Calculated properties

HfRhNiZn (space group I-4m2) was studied in r2SCAN meta-GGA, where its lattice constant a equals 4.065 Å, its lattice constant c equals 6.977 Å, its density equals 11.68 g/cm³ and its mean distance to the nearest neighbour equals 2.678 Å.